{"compound": "HfTiO4", "space_group": "P-421m", "system": "2 + 2 superlattice", "method": "PBEsol", "cell volume per atom [Å^3/atom]": 11.3}
{"compound": "CrPCl", "system": "sheet", "method": "rev-vdW-DF2", "max. atomic spin moment ms [μB]": 2.355}
{"compound": "In2B2N2SbAs", "space_group": "R3m", "system": "2 + 2 superlattice", "method": "PBE+D3(BJ)", "density of states N(E) averaged over approximately EF ± 0.4 eV [states/eV per atom]": 0.076}
{"compound": "Sc2ZrAs2S2", "space_group": "Pmmm", "method": "PBEsol", "density of states N(E) averaged over approximately EF ± 0.4 eV [states/eV per atom]": 0.357}